First-principles data

InGaPAs [P3m1], (11-20) surface, 8.1 Å film | DFT-PBE (remark: doubtful: it includes the strain energy of another functional's geometry) | specific surface energy 0.38 J/m²
Co2Fe [P-3m1], (0001) facet, 12.3 Å thick film | DFT-PBEsol (remark: doubtful: it includes the strain energy of another functional's geometry) | specific surface energy 2.87 J/m²
Si4TaTi [F222], (110) facet, 6.2 Å thick film | DFT-PBE (remark: doubtful: it includes the strain energy of another functional's geometry) | specific surface energy 2.57 J/m²
NbSi6Ta2 [C222], (001) facet, 19.7 Å thick film | DFT-PBEsol | specific surface energy 2.65 J/m²
MoSi6W2 [C222], (001) facet, 19.9 Å thick film | AM05 (remark: doubtful: it includes the strain energy of another functional's geometry) | specific surface energy 2.36 J/m²
O4SiSn [P2_12_12], (010) facet, 7.4 Å thick film | rigid-ion Morse (force field) | specific surface energy 1.74 J/m²
GeSeSnTe [R3m], (11-20) facet, 8.5 Å thick film | DFT-PBE | specific surface energy 0.20 J/m²
InN [F-43m], (110) surface, 3.6 Å film | CHGNet 0.3.0 (machine-learned potential) | specific surface energy 0.68 J/m²
Mo2N3Zr [Cmc2_1], (010) facet, 7.5 Å thick film | MACE-MPA-0 (machine-learned potential) | specific surface energy 1.52 J/m²
hcp Tc [P63/mmc], (10-10) surface, 11.8 Å film | MACE-MPA-0 (machine-learned potential) | specific surface energy 2.69 J/m²
MgO2Zn [P3m1], (11-20) facet, 9.8 Å thick film | rSCAN (remark: doubtful: it includes the strain energy of another functional's geometry) | specific surface energy 1.36 J/m²
Ga2NP [P3m1], (11-20) facet, 7.0 Å thick film | MACE-MPA-0 (machine-learned potential) | specific surface energy 0.40 J/m²
Zn2C [P42/mnm], (001) surface, 8.2 Å film | DFT-PBEsol | specific surface energy 1.52 J/m²
HfO4Zr [P2_1/m], (010) facet, 5.4 Å thick film | CHGNet 0.3.0+D3(BJ) (machine-learned potential) | specific surface energy 1.65 J/m²
FeB-type TiSi [Pnma], (100) surface, 13.1 Å film | BLYP (remark: doubtful: it includes the strain energy of another functional's geometry) | specific surface energy 1.79 J/m²
hcp Pb [P6_3/mmc], (0001) facet, 8.9 Å thick film | PET-OMat-S (machine-learned potential) | specific surface energy 0.27 J/m² [experiment: Pb (fcc, Fm-3m): mean surface energy 0.56 J/m²]